Benchmark for C14 Laves phase YRe2

Formation energy: calculated: DFT-PBE -0.216 eV/atom; PET-MAD-S 1.6 (machine-learned potential) -0.246 eV/atom; DFT-r2SCAN -0.228 eV/atom; r2SCAN+rVV10 -0.212 eV/atom | lab: -32.45 kcal/mol, or -0.4691 eV/atom (formation enthalpy, 298 K)
Lattice constant c: calculated: DFT-PBE 8.829 Å | lab: 8.819 Å (MgZn2 type (C14))
Band gap: calculated: AM05 0.00 eV; r2SCAN+rVV10 0.00 eV; DFT-PBE 0.00 eV; DFT-r2SCAN 0.00 eV | lab: 0 eV (C14, a metal, no gap)
Lattice constant a: calculated: DFT-PBE 5.419 Å | lab: 5.396 Å (MgZn2 type (C14))